Calculated properties

According to RPBE//rev-vdW-DF2, NH₃ adsorbed on Ir(111) with a precoverage of 7.8 CO nm⁻² (slab area 1.03 × 10⁻¹⁴ cm² per cell) (remark: the same calculation in rev-vdW-DF2 missed its lab check on clean surfaces) has an adsorption energy (negative if bound) of -0.08 eV and a change in adsorption energy from the clean surface (positive if weaker) of 0.65 eV. At the HSE06 on r2SCAN geometries level, an O atom (bonded to 1 In, 1 Ga and 1 Zn; 2.19 Å from the defect) at interstitial H (charge +1; as a hydroxyl; nearest metals Ga at 2.5 Å, Ga at 2.5 Å, Zn at 2.9 Å, In at 3.0 Å and In at 3.9 Å) in amorphous multicomponent oxide with In, Ga and Zn cations in a mole ratio of 1:2:1 (remark: such values missed their lab check; a learned potential made the glass) shows a quadrupole coupling C_Q of ¹⁷O of 4.53 MHz. At the DD-RSH-CAM level, Al-site Li in cubic ordered Ga₀.₇₅Al₀.₂₅P [P4̄3m, cubic] (ordered phase of the alloy) (remark: not converged with the cell's size; a charge may not be stable) shows a zero phonon line (electron capture at charge -1) of 1.72 eV, a relaxation energy (electron capture at charge -1) of 0.37 eV, a mean phonon energy (electron capture at charge -1) of 33 meV, a lower bound on the Huang Rhys factor (electron capture at charge -1) of 11.3, a classical barrier to nonradiative capture (electron capture at charge -1) of 1.21 eV and an emission peak if radiative (electron capture at charge -1) of 1.35 eV. According to rev-vdW-DF2, CH2CC adsorbed on Al/Ru-terminated RuAl(110) has a shortest bond from adsorbate C to surface Ru of 1.91 Å, a shortest bond from adsorbate C to surface Al of 2.20 Å, a longest C-C bond length within the adsorbate of 1.42 Å and a C-H bond length within the adsorbate of 1.09 Å. At the level of a mean-field microkinetic model on optB88-vdW//rev-vdW-DF2 (worse than guessing on published processes), thermal ALD of Ru on Ru(10-15) from Ru(Me-amd)2(CO)2, then B2H6 (doses: 10 Pa for 2 s then 100 Pa for 10 s, with 5 s purges, Me-amd: N,N'-dimethylacetamidinate) (remark: this model missed its lab check; every site acts as a step edge in the model; the precursor already loosens a ligand as it lands; the model has no sink for the precursor's carbon, so any that stays limits growth; saturation is unsure, as dense layers rebuild the surface; no growth of Ru, with solid B favoured; that may be false, as this functional puts deposition too far uphill) shows a net Ru growth per cycle (200 °C) of 0.016 atoms/nm². According to PBEsol ΔSCF on r2SCAN+rVV10 geometries, a C atom (bonded to O and 2 C; one of 2 alike) of intact adsorbed acetylacetone (enol) on amorphous Al₂O₃ bearing 7.2 fluorine atoms per square nanometer (coverage 0.90 × 10¹⁴ cm⁻²) (remark: not checked against measurements; one small patch, and a learned potential made the glass; the surface is metastable, as it has a lower form; less sure, as electrons probably drifted into a level that the hole pulls down) has a core-level C 1s binding-energy shift (relative to C bonded to O and 2 C in gaseous Hacac, C-O 1.25 Å, C-C 1.43 to 1.50 Å) of 0.96 eV. According to PBEsol, the band of the O-H stretch of weakly hydrogen-bonded OH bonded to Si (the higher in wavenumber of 2 such; 2 modes per cell) at the reacting site before the step O-SiMe3* + Al2Me6 → O-Al2Me5* + SiMe4 (earlier: SiMe3(NMe2) binds at O-H and loses NMe2 as HNMe2) on α-cristobalite SiO₂(101) surface with 4.9 single silanol groups per nm² (computational cell 1.6 nm² in area) (remark: not checked against measurements; rough, from few k-points) has an infrared intensity (per cell, summed over both in-plane directions) of 910 km/mol. At the PBEsol (partly with r2SCAN force constants) + T-matrix and Boltzmann transport level, P on O's site in rutile SnO2 [P42/mnm] (charge +3, P relaxed off the site, like an interstitial beside a vacancy, no free-carrier scattering, averaged over directions) (remark: the same calculation in r2SCAN missed its lab check on dopants that give free carriers; the defect's scattering is probably a little low) shows a lattice thermal conductivity at 300 K (1e17 defects/cm³) of 38.3 W/(m K), a lattice thermal conductivity at 300 K (1e18 defects/cm³) of 37.5 W/(m K), a lattice thermal conductivity at 300 K (1e19 defects/cm³) of 32.2 W/(m K), a lattice thermal conductivity at 300 K (1e20 defects/cm³) of 16.9 W/(m K) and a lattice thermal conductivity at 300 K (1e21 defects/cm³) of 5.66 W/(m K). At the PBEsol on r2SCAN geometries level, vacancy-mediated migration of Ge in tetragonal WSi₂ [I4/mmm, tetragonal] (substitutional on the Si site, paired with V_Si) (remark: not checked against measurements; may not be converged with the cell's size) shows a solute-vacancy binding energy (positive if they attract) of 0.19 eV. According to LAK on r2SCAN geometries, an O atom (bonded to 3 Ga at 1.87 to 2.03 Å) in non-crystalline In-Ga oxide of metal composition In:Ga = 1:5 (quenched structure 5, no defects) (remark: such values missed their lab check; a learned potential made the glass) has a quadrupole coupling C_Q of ¹⁷O of 5.07 MHz. According to transition-state theory on RPBE//r2SCAN+rVV10, the reaction H2O(g) + C2H5* → OH* + C2H6(g) (exchange with a surface group; the molecule's H atom bonds to the surface group's C atom, and the rest of the molecule stays on the surface) at a surface Ga atom on otherwise clean GaN(112̄0) surface (next to an H-covered N atom, in-plane cell area 1.14 nm²) (remark: not checked against measurements) has a log10 of the rate of crossing the barrier in s⁻¹ (from the gas at 1 Torr, per free site, 700 °C) of 0.0, a log10 of the rate of crossing the barrier in s⁻¹ (from the gas at 1 Torr, per free site, 900 °C) of 0.4, a log10 of the rate of crossing the barrier in s⁻¹ (from the gas at 1 Torr, per free site, 1100 °C) of 0.8, a log10 of the rate constant of crossing the barrier in s⁻¹ (from the adsorbed state, 700 °C) of 6.5, a log10 of the rate constant of crossing the barrier in s⁻¹ (from the adsorbed state, 900 °C) of 7.7 and a log10 of the rate constant of crossing the barrier in s⁻¹ (from the adsorbed state, 1100 °C) of 8.5. According to HSE06 on r2SCAN geometries, an In atom (bonded to 6 O; 2.60 Å from the defect) at an O vacancy holding two H (charge +2; as one H on metal and a hydroxyl; the missing O was bonded to 1 In and 2 Ga; nearest metals Ga at 1.9 Å, Ga at 2.2 Å, In at 2.8 Å, In at 3.4 Å and In at 3.5 Å) in amorphous multicomponent oxide with In, Ga and Zn cations in a mole ratio of 3:1:1 (remark: such values missed their lab check, which had only other elements; a learned potential made the glass) has a quadrupole coupling C_Q of ¹¹⁵In of 342 MHz.